At the r2SCAN with spin–orbit coupling level, CsAgGeF<sub>6</sub> (P312) shows a valence-band spin splitting Δ<sub>v</sub> of 4 meV and a SOC-induced conduction-band spin splitting of 0.00 meV.

At the r2SCAN with spin–orbit coupling level, Ba<sub>2</sub>InTe<sub>4</sub> (P-1) shows a valence-band spin splitting Δ<sub>v</sub> of 0.00 meV, a spin-splitting parameter α of the valence band of 0.00 eV Å, a SOC-induced conduction-band spin splitting of 0.00 meV and a linear spin-splitting coefficient of the conduction band of 0.00 eV Å.

According to r2SCAN with spin–orbit coupling, CsBaAu<sub>3</sub>H<sub>6</sub> (R3) has a valence-band spin splitting Δ<sub>v</sub> of 160 meV, a SOC-induced conduction-band spin splitting of 20 meV and a linear spin-splitting coefficient of the conduction band of 0.27 eV Å.

According to r2SCAN with spin–orbit coupling, RaB<sub>12</sub>H<sub>12</sub> (P31c) has a valence-band spin splitting Δ<sub>v</sub> of 0.00 meV and a SOC-induced conduction-band spin splitting of 0.00 meV.

At the r2SCAN with spin–orbit coupling level, KLaI<sub>4</sub> (P2/m) shows a valence-band spin splitting Δ<sub>v</sub> of 0.00 meV, a spin-splitting parameter α of the valence band of 0.00 eV Å, a SOC-induced conduction-band spin splitting of 0.00 meV and a linear spin-splitting coefficient of the conduction band of 0.00 eV Å.

At the r2SCAN with spin–orbit coupling level, scandium bromide (R-3) shows a valence-band spin splitting Δ<sub>v</sub> of 0.00 meV, a spin-splitting parameter α of the valence band of 0.00 eV Å, a SOC-induced conduction-band spin splitting of 0.00 meV and a linear spin-splitting coefficient of the conduction band of 0.00 eV Å.

According to r2SCAN with spin–orbit coupling, C<sub>19</sub>H<sub>16</sub>FN<sub>3</sub>O (P-1) has a valence-band spin splitting Δ<sub>v</sub> of 0.00 meV, a spin-splitting parameter α of the valence band of 0.00 eV Å, a SOC-induced conduction-band spin splitting of 0.00 meV and a linear spin-splitting coefficient of the conduction band of 0.00 eV Å.

At the r2SCAN with spin–orbit coupling level, Cs<sub>2</sub>Mg(SO<sub>4</sub>)<sub>2</sub>·6H<sub>2</sub>O (P2<sub>1</sub>/c) shows a valence-band spin splitting Δ<sub>v</sub> of 0.00 meV, a spin-splitting parameter α of the valence band of 0.00 eV Å, a SOC-induced conduction-band spin splitting of 0.00 meV and a linear spin-splitting coefficient of the conduction band of 0.00 eV Å.